First-principles data

* thermal ALD of RuAl on Al-terminated RuAl(100) from RuCp2, then AlH(CH3)2, doses: 10 Pa for 2 s then 100 Pa for 10 s, with 5 s purges: a mean-field microkinetic model on optB88-vdW//rev-vdW-DF2 (worse than guessing on published processes) (remark: this model missed its lab check; the model has no sink for the precursor's carbon, so any that stays limits growth; no growth of RuAl, with solid C favoured; that may be false, as this functional puts deposition too far uphill) net Al growth per cycle (100 °C) 0.00 atoms/nm², net Ru growth per cycle (100 °C) 0.00 atoms/nm²
* thermal ALD of Al3Ta on Al-terminated Al3Ta(110) from TaCl5, then AlCl3, then H2, doses: 10 Pa for 2 s then 100 Pa for 10 s then 100 Pa for 10 s, with 5 s purges: a mean-field microkinetic model on rev-vdW-DF2 (worse than guessing on published processes) (remark: this model missed its lab check; saturation is unsure, as dense layers rebuild the surface; no growth of Al3Ta; that may be false, as this functional puts deposition too far uphill; not yet steady) net Al growth per cycle (100 °C) -0.0079 atoms/nm², net Ta growth per cycle (100 °C) 0.00 atoms/nm²
* thermal ALD of Al3Sc on Al/Sc-terminated Al3Sc(111) from ScCl3, then Al(C2H5)3, doses: 10 Pa for 2 s then 100 Pa for 10 s, with 5 s purges: a mean-field microkinetic model on r2SCAN+rVV10//rev-vdW-DF2 (worse than guessing on published processes) (remark: this model missed its lab check; self-limited growth, off the film's composition, with solid C favoured; may be a numerical spike) net Al growth per cycle (200 °C) 27 atoms/nm², net Sc growth per cycle (200 °C) 0.15 atoms/nm²
* thermal ALD of Al3Ti on Al-terminated Al3Ti(110) from Ti(CH3CH(CH3)O)4, then Al(CH3CH(CH2)CH3)3, doses: 10 Pa for 2 s then 100 Pa for 10 s, with 5 s purges: a mean-field microkinetic model on optB88-vdW//rev-vdW-DF2 (worse than guessing on published processes) (remark: this model missed its lab check; the model has no sink for the precursor's carbon, so any that stays limits growth; saturation is unsure, as dense layers rebuild the surface; the cycles deposit an excess of the co-reactant's metal, with solid Al2O3 favoured; the co-reactant alone keeps depositing its own metal) net Al growth per cycle (300 °C) 2.4 atoms/nm², net Ti growth per cycle (300 °C) 0.00 atoms/nm², net Al growth per cycle (400 °C) 960 atoms/nm², net Ti growth per cycle (400 °C) 0.00 atoms/nm²
* thermal ALD of RhAl on Al/Rh-terminated RhAl(110) from Rh(acac)(CO)2, then Al(CH3CH(CH2)CH3)3, doses: 10 Pa for 2 s then 100 Pa for 10 s, with 5 s purges, acac: acetylacetonate: a mean-field microkinetic model on r2SCAN+rVV10//rev-vdW-DF2 (worse than guessing on published processes) (remark: this model missed its lab check; the model has no sink for the precursor's carbon, so any that stays limits growth; saturation is unsure, as dense layers rebuild the surface; no growth of RhAl, with solid C favoured; that may be false, as this functional puts deposition too far uphill) net Al growth per cycle (200 °C) 0.00 atoms/nm², net Rh growth per cycle (200 °C) 0.00 atoms/nm²